Q: What does DFT-r2SCAN give for the substitutional-interstitial Ni-O pair (Ni on the Mo site) in Mo in No. 229 (108-site cell, 2.76 Å separation, no common host neighbours, O with 5 Mo neighbours)?
A: The shortest O-Mo distance is 1.93 Å.